| Crystal | Symmetry | experiment | Functional | Result |
|---|---|---|---|---|
| Ag<sub>3</sub>Sb (silver antimonide) | Cmcm, orthorhombic | Ag3Sb (phase not stated): formation enthalpy -23 kJ/mol, or -0.0596 eV/atom (298 K) | DFT (PBEsol) | E<sub>f</sub> 0.0 eV/atom |
| ZnNiO<sub>2</sub> (zinc nickel oxide) | P4/mmm, tetragonal | - | DFT (r2SCAN) | modulus of rigidity 89 GPa; Young modulus 234 GPa |
| Lu-In compound LuIn<sub>3</sub> | Pm-3m, cubic | - | DFT (PBE) | net spin moment 0.0 μ_B/atom |
| TiGe<sub>3</sub> (titanium germanide) | Cmcm, orthorhombic | - | DFT (r2SCAN) | E<sub>f</sub> -0.2 eV/atom |